First-principles data

Formula  Symmetry  Case  Method  Remark  Result
monoclinic HfO2  P21/c  S on O's site next to interstitial O, charge -2, on the O site with 3 Hf at 2.04 to 2.14 Å, atom: Hf with 6 O at 2.11 to 2.19 Å and 1 S at 2.42 Å, 2.3 Å from the defect  r2SCAN ΔSCF  such values missed their lab check, which had only other elements; the frozen core may make Hf's shifts 10 to 20% too large  Hf 4f BE shift vs. pristine crystal -0.53 eV; Hf 4f initial-state CLS vs. defect-free bulk -0.34 eV; final-state contribution to the Hf 4f core-level shift relative to the perfect crystal -0.19 eV
bilayer of a-HfO2 on top of a-SiO2  -  Hf atom (bonded to 5 O at 1.94 to 2.15 Å; 2.2 Å from the defect's centre; 0.8 Å into the amorphous HfO2 from the interface) at an O vacancy (charge +1; spin moment 1 μB; 2.7 Å into the amorphous HfO2 from the interface) in a stack  PBEsol ΔSCF on HSE06 geometries  atoms' shifts narrowly missed their lab check; one small model of the interface; the mean of any spin-split line; includes a wider rearrangement of the stack; includes a move of the unpaired electrons, which photoemission may not show; the frozen core made Hf's shifts 21% too large in test molecules  Hf 4f binding energy shift with respect to the same atom without the defect -0.13 eV
ordered Hf0.5Zr0.5O2  Pc  (V_Hf + V_O) complex, polar orthorhombic phase, Hf and Zr in alternate (001) planes, charge -2, on the O site with 2 Hf at 2.04 to 2.13 Å and 1 Zr at 2.17 Å, atom: Hf with 6 O at 2.00 to 2.23 Å, 2.3 Å from the defect  PBEsol ΔSCF on r2SCAN geometries  such values missed their lab check, which had only other elements; the frozen core may make Hf's shifts 10 to 20% too large  Hf 4f BE shift vs. pristine crystal -0.16 eV
MIM structure with a monoclinic HfO2(010) dielectric and TiN(001) electrodes  -  Hf atom (bonded to 6 O at 1.96 to 2.25 Å and 1 N at 2.88 Å; 2.8 Å from the defect's centre; 2.8 Å into the monoclinic HfO2(010) from the electrode's outer plane) at an O vacancy (2.0 Å into the monoclinic HfO2(010) from the electrode's outer plane) in a stack  PBEsol ΔSCF on r2SCAN geometries  atoms' shifts narrowly missed their lab check; one small model of the interface; the stack has a lower, rebuilt form; without the defect, a final state screened by an electron from the metal, up to 1 eV under the poorly screened one; the frozen core made Hf's shifts 21% too large in test molecules  Hf 4f binding energy shift with respect to the same atom without the defect -0.49 eV; Hf 4f binding-energy shift excluding final-state screening, vs. the same atom with no defect -0.31 eV; final-state relaxation contribution to the Hf 4f BE shift vs. the same atom with no defect -0.18 eV
amorphous HfO2 on amorphous Al2O3  -  Hf atom (bonded to 7 O at 2.04 to 2.38 Å; 2.9 Å from the defect's centre; 3.2 Å into the amorphous HfO2 from the interface) at an O vacancy (charge +2; 1.7 Å into the amorphous HfO2 from the interface) in a stack  PBEsol ΔSCF on HSE06 geometries  atoms' shifts narrowly missed their lab check; one small model of the interface; includes a wider rearrangement of the stack; the frozen core made Hf's shifts 21% too large in test molecules  EB − ⟨EB⟩ for Hf 4f (average taken inside the amorphous HfO2 without the defect) 0.63 eV; Hf 4f core-level shift in the initial-state approximation, relative to the average for atoms inside the amorphous HfO2 in the absence of the defect 0.63 eV; Hf 4f binding energy shift arising from final-state effects, relative to the average line inside the amorphous HfO2 in the absence of the defect 0.00 eV
orthorhombic Hf0.5Zr0.5O2(100)/amorphous SiO2 stack  -  Hf atom (bonded to 6 O at 1.95 to 2.39 Å and 1 H at 1.97 Å; bonded to the added H; 1.4 Å into the orthorhombic Hf0.5Zr0.5O2 from the interface) at interstitial H (charge -1; 1.1 Å into the orthorhombic Hf0.5Zr0.5O2 from the interface) in a stack  HSE06 ΔSCF  atoms' shifts narrowly missed their lab check; one small model of the interface; the alloy is an ordered stand-in; the frozen core made Hf's shifts 21% too large in test molecules  Hf 4f binding energy shift with respect to the same atom without the defect -0.44 eV